When a neutral fluorine monovacancy in rhombohedral KOsF₆ (potassium hexafluoroosmate(V)) (space group R3̄) (24-atom simulation cell, with respect to the elemental phases) is calculated with MS2 (remark: doubtful: it includes the strain energy of another functional's geometry), the defect formation energy is 4.22 eV.